With PBEsol, we obtain for BaPbZr2O6 [Pmm2, No. 25] (-1% equibiaxial strain in (001)) a static relative permittivity of 59.8. Calculations on BiIn3O6 [R3, No. 146] (+3% [11-20] uniaxial strain, lateral dimensions fixed) with PBE yield a computed energy band gap of 1.65 eV. Calculations on Pb3MgSnS5 [I4mm, No. 107] (+2% equibiaxial strain in (100)) with PBEsol (remark: doubtful: the gap is so narrow that the bands may be inverted) yield an effective mass of electrons of 0.25 m₀. With LDA, we obtain for SnHf3O8 [P3m1, No. 156] (+1.5% biaxial (0001) strain at constant perpendicular cell length) an avg. NN distance rNN of 1.935 Å, a shortest Sn–neighbor distance in the first coordination shell of 1.938 Å and a longest Sn bond length in the first coordination shell of 1.942 Å. With revPBE, we obtain for CoAlNi [P3m1, No. 156] a total magnetic moment per atom of 0.00 μB/atom. Calculations on Cd5Al3 [Amm2, No. 38] (-0.5% equibiaxial strain in (001)) with PET-OMat-S (machine-learned potential) (remark: doubtful) yield a V/N of 21.2 Å³ per atom. Calculations on InGa3Al2N6 [Cm, No. 8] with HSE06@PBE yield a computed lowest direct bandgap of 3.054 eV. Calculations on Fe3NiO4 [Pmmm] (+1% biaxial strain in the (001) plane) with LDA yield a maximum local spin moment of 3.641 μB. With PET-OMAD-S (machine-learned potential), we obtain for ZrTi3Si4 [Pm, No. 6] (uniaxial strain ε = -3.6% along [100]) a strain-induced change in total energy of 17.50 meV per atom and a uniaxial stress (+ tensile, − compressive) of -10.28 GPa. With rSCAN, we obtain for SnGeSi2O8 [Pmmm, No. 47] (uniaxial strain ε = +0.8% along [010]) a harmonic mean of the directional hole effective masses of 1.451 m₀, a strain-induced change in total energy of 0.814 meV per atom and a uniaxial stress (+ tensile, − compressive) of 3.999 GPa. With PET-MAD-S 1.6 (machine-learned potential), we obtain for NbSi4C5 [R3m, No. 160] a polycrystalline shear modulus in the Voigt-Reuss-Hill approximation of 131.1 GPa, a Young's modulus E in the Hill approximation of 324.1 GPa, a single-crystal elastic constant C11 of 425.7 GPa, a single-crystal elastic constant C12 of 102.5 GPa, a single-crystal elastic constant C13 of 77.97 GPa and a single-crystal elastic constant C33 of 476.4 GPa. With LDA+SOC, we obtain for Cu3Mg2CdAs4 [P-42m, No. 111] a density of states N(E) averaged over approximately EF ± 0.2 eV of 0.451 states/eV per atom.